First-principles data

| formula | method | remark | activation barrier from the adsorbed reactant [eV] |
|---|---|---|---|
| SiIN(CH3)2* → SiN(CH3)2* + I* on the Si-terminated tetragonal MoSi2(112) surface | r²SCAN+rVV10//rev-vdW-DF2 | the same calculation in rev-vdW-DF2 missed its lab check | 0.19 |